formula  system  functional  remark  result
amorphous SiO₂ surface with an OH density of 4.1 nm⁻²  reaction OH* + OctPO3H2 → C8H18O3P* + H2O (OctPO3H2 = octylphosphonic acid), slab cell with a surface area of 2.90 nm²  rev-vdW-DF2//r²SCAN+rVV10  r2SCAN+rVV10 missed its lab check on barriers; one patch of a glass that a learned potential made; the slab has a lower form  barrier height measured from the adsorbed state 1.03 eV; E_TS − E(separated reactants) -0.66 eV
InGaZnO₄ in the amorphous state  O atom (bonded to 2 Ga and 1 Zn at 1.87 to 1.96 Å), no defects, quench #8  r²SCAN with semicore states  such values missed their lab check; a learned potential made the glass  nuclear quadrupole coupling constant C_Q of ¹⁷O 4.97 MHz
freestanding (101)-oriented HfO₂ thin film 8 cation layers thick, cut from the ferroelectric orthorhombic Pca2_1 phase  polar axis along c, 1×2 cell, F⁻ adsorption on the positive face and F-for-O substitution on the negative face, 3 of each per 73 Å² cell  r²SCAN+rVV10  not checked against measurements; the k-mesh can miss a band edge  electron affinity χ of the positively poled surface, referenced to the bulk conduction band minimum 3.49 eV; EA (bulk band edge, negative polar face) 2.25 eV
bare Ru(0001) slab  reaction RuCpEt(CO)2 → C9H9O2Ru* + H* (by C-H scission; RuCpEt(CO)2 = dicarbonyl(cyclopentadienyl)(ethyl)ruthenium) at a full inhibitor layer of bis(dimethylamino)dimethylsilane (bound by SiMe2(NMe2)2 → SiC6H17N2* + ½ H2; 1.9 per nm²), slab cell with a surface area of 1.57 nm²  r²SCAN+rVV10  an unconfirmed saddle; the inhibitors move aside, over an unknown barrier  reacting C-H distance at the transition state 1.43 Å; reacting H-Ru distance at the transition state 1.67 Å; reacting C-Ru distance at the transition state 2.10 Å